DFT results

Task: estimate the r2SCAN+rVV10 result for the reaction Si-N + H2S → Si-SH + H-N of one molecule with one Si-N bond in Si2N2O in non-crystalline form (one typical site, r(Si–N) = 1.69 Å, CN of attacked Si = 3 N + 1 O, CN of leaving N = 3 Si, θ(Si–N–Si) = 121°, 139° from the reacting bond) (remark: barely checked against measurements; a learned potential made the glass; other bonds change too; probably about 0.2 eV too low, to judge by coupled cluster on molecules; the attacked bond doesn't fully break).
Answer: energy of the transition state with respect to the separated reactants (free molecule and glass) 3.39 eV and reaction barrier measured from the molecule's most stable state beside the bond 0.57 eV

Task: estimate the r2SCAN+rVV10 result for the reaction Ge-Se + HCl → Ge-Cl + H-Se of one molecule with one Ge-Se bond in amorphous GeSe (at one 2.41 Å bond picked for a low transition state, with the attacked Ge bonded to 1 Se and 3 Ge, and the leaving Se to 2 Ge at an angle of 113° to the bond) (remark: barely checked against measurements; a learned potential made the glass; probably about 0.2 eV too low, to judge by coupled cluster on molecules; the attacked bond doesn't fully break).
Answer: energy of the transition state with respect to the separated reactants (free molecule and glass) 0.24 eV and reaction barrier measured from the molecule's most stable state beside the bond 0.82 eV

Q: What does PBE0-D3(BJ) on r2SCAN+rVV10 geometries give for the reaction Ge-S + HCl → Ge-Cl + H-S of one molecule with one Ge-S bond in GeS2 in non-crystalline form (breaking one 2.34 Å bond, chosen for its low saddle-point energy, between an attacked Ge with 2 S ligands and a leaving S linking 2 Ge at an angle of 83°) (remark: barely checked against measurements; a learned potential made the glass; probably about 0.2 eV too low, to judge by coupled cluster on molecules)?
A: The energy of the transition state with respect to the separated reactants (free molecule and glass) is 0.17 eV and the reaction barrier measured from the molecule's most stable state beside the bond is 0.27 eV.

Task: estimate the r2SCAN+rVV10 result for the reaction Si-OH + H2S → Si-SH + H2O of one molecule with one Si-OH bond in SiO2 (amorphous, Si:OH = 6:1, model formula Si36O75H6) (lowest-lying among such bonds considered) (remark: barely checked against measurements; the glass is a bond-switching model; probably about 0.2 eV too low, to judge by coupled cluster on molecules).
Answer: energy of the transition state with respect to the separated reactants (free molecule and glass) 1.23 eV

Task: estimate the r2SCAN+rVV10 result for the reaction Si-Si + H2S → Si-SH + H-Si of one molecule with one Si-Si bond in hydrogenated amorphous silicon, with 10% H (modelled as H12Si108) (at one 2.29 Å bond picked as typical, with the attacked Si bonded to 1 H and 3 Si, and the leaving Si to 4 Si at angles of 103°, 113° and 123° to the bond) (remark: barely checked against measurements; a learned potential made the glass; some cells of the glass have a lower form; probably about 0.2 eV too low, to judge by coupled cluster on molecules; the attacked bond doesn't fully break).
Answer: energy of the transition state with respect to the separated reactants (free molecule and glass) 1.75 eV

Q: What does r2SCAN+rVV10 give for the reaction Al-N-H* + TaCl5 → Al-N-TaCl4* + HCl (next cycle's ligand exchange; following N-H* + AlMe3 → N-AlMe2* + CH4 and then N-AlMe2* + NH3 → N-AlMe(NH2)* + CH4 and then N-AlMe(NH2)* + NH3 → N-Al(NH2)2* + CH4; the grafted Al is bonded to one N and two NH2 of the surface) on NH2/NH-terminated β-Si3N4(0001) (6.0 and 6.0 nm⁻², respectively) (simulation cell of area 1.50 nm²) (remark: this method missed its lab check on barriers; a higher saddle may lie on the way)?
A: The E(TS) − E(separated reactants) is -1.57 eV and the activation energy of the back reaction from an intermediate is 0.24 eV.

Q: What does PBE0-D3(BJ) on r2SCAN+rVV10 geometries give for the reaction Si-Si + H2 → Si-H + H-Si of one molecule with one Si-Si bond in amorphous SiOₓ with x = 1.75 (modelled as Si40O70) (at one 2.37 Å bond picked for a low transition state and for a low product, with the attacked Si bonded to 3 O and 1 Si, and the leaving Si to 3 O and 1 Si at angles of 107°, 110° and 112° to the bond) (remark: barely checked against measurements; the glass is a bond-switching model; other bonds change too; probably about 0.2 eV too low, to judge by coupled cluster on molecules)?
A: The energy of the transition state with respect to the separated reactants (free molecule and glass) is 2.38 eV and the reaction barrier measured from the molecule's most stable state beside the bond is 2.51 eV.

Task: estimate the HSE06-D3(BJ)//r2SCAN+rVV10 result for the etch step (*Si)2(*SiCl)SnCl + Cl(g) → Sn-Cl-Si, with the radical bridging the two atoms whose bond has parted (Cl• breaking the Sn-Si back bond, from the Sn side; Sn in place of the reacting Si atom) on mono-Cl-terminated Si(100)-(2×1) (one Cl bonded to each dimer atom) (cell area 1.18 nm²) (remark: this method missed its lab check on barriers; a barrierless path may exist; its electronic state is in doubt; other bonds change too; semilocal DFT tends to lower or remove radicals' barriers; the saddle may be that of another motion; without the halogen atom's spin-orbit coupling).
Answer: energy of the TS referenced to the separated reactants -0.17 eV

Task: estimate the rev-vdW-DF2 on r2SCAN+rVV10 geometries result for the reaction Si-C + H2S → Si-SH + H-C of one molecule with one Si-C bond in amorphous SiOCN with 11 at.% H (Si40O40N18C10H14 model) (at a representative 1.86 Å Si–C bond, attacked Si coordinated by 2 O, 1 N and 1 C, leaving C by 2 H and 2 Si at 109°, 110° and 112° to the bond) (remark: barely checked against measurements; the glass is a bond-switching model; probably about 0.2 eV too low, to judge by coupled cluster on molecules).
Answer: energy of the transition state with respect to the separated reactants (free molecule and glass) 2.60 eV and reaction barrier measured from the molecule's most stable state beside the bond 3.24 eV

Task: estimate the PBE0-D3(BJ) on r2SCAN+rVV10 geometries result for the reaction Si-O + NH3 → Si-NH2 + H-O of one molecule with one Si-O bond in reduced-density amorphous SiO2 (lowest-lying among such bonds considered) (remark: barely checked against measurements; the glass is a bond-switching model; probably about 0.2 eV too low, to judge by coupled cluster on molecules).
Answer: energy of the transition state with respect to the separated reactants (free molecule and glass) 0.57 eV

Q: What does PBE0-D3(BJ) on r2SCAN+rVV10 geometries give for the reaction Si-O + HF → Si-F + H-O of one molecule with one Si-O bond in Y2Si2O7 in non-crystalline form (for cleavage of an individual 1.57 Å Si–O bond chosen for a low-lying transition state, target Si bearing 4 O, departing O shared by 1 Si and 2 Y at 125° and 140° to that bond) (remark: barely checked against measurements; a learned potential made the glass; other bonds change too; probably about 0.2 eV too low, to judge by coupled cluster on molecules; the search is unsure in glasses with a metal; the highest of 2 saddles; the attacked bond doesn't fully break)?
A: The energy of the transition state with respect to the separated reactants (free molecule and glass) is 0.10 eV.

Q: What does RPBE//r2SCAN+rVV10 give for the ligand transfer F* + Zn(CH3)2 → CH3* + ZnF(CH3), which hands CH3 to a top In atom (originally bonded to 3 O and 3 F) on fluorinated bixbyite In2O3(111) with 3.4 F/nm² (cell area 1.78 nm²) (remark: r2SCAN+rVV10 missed its lab check on barriers; a higher saddle may lie on the way; the barrier may be largely the molecule's release from another site)?
A: The energy of the TS referenced to the separated reactants is 1.34 eV and the ETS − E_products(ads) is 0.91 eV.

Task: estimate the r2SCAN on r2SCAN+rVV10 geometries result for the reaction In-O + H2 → In-H + H-O of one molecule with one In-O bond in InGaZnO4 in non-crystalline form (lowest-lying among such bonds considered) (remark: barely checked against measurements; a learned potential made the glass; probably about 0.2 eV too low, to judge by coupled cluster on molecules; the search is unsure in glasses with a metal; reducing the cations instead may be far more favourable; includes a lasting rearrangement of the glass).
Answer: energy of the transition state with respect to the separated reactants (free molecule and glass) 0.67 eV